DFT results

| compound | system | functional | remark | IR intensity per cell from the dynamic dipole normal to the surface [km/mol] |
|---|---|---|---|---|
| α-cristobalite SiO2(101) with 4.9 single silanols per nm² | band of the bend of OH bonded to Si (mixed with the Si-O stretch of OH bonded to Si; motion of the slab's own bonds; the lower in wavenumber of 2 such; one mode per cell) at the reacting site after the step O-Ru(C5H5)* + H2O → O-Ru(OH)* + CpH (earlier: RuCp2 binds at O-H and loses Cp as CpH), 1.6 nm² cell | PBEsol | not checked against measurements; the product may have lower forms | 79 |